organosilicate glass (SiCOH) with CH3/Si = 1/3 (Si$_{30}$C$_{10}$O$_{55}$H$_{30}$ model), reaction Si-CH3 + HBr → Si-Br + CH4 of one molecule with one Si-CH3 bond, at one 1.84 Å bond picked for a low product, with the attacked Si bonded to 3 O and 1 C, and the leaving C to 3 H and 1 Si at angles of 111°, 111° and 111° to the bond, in the product; r²SCAN+rVV10 (remark: the glass is a bond-switching model); r(Si_attacked–Br_molecule) 2.21 Å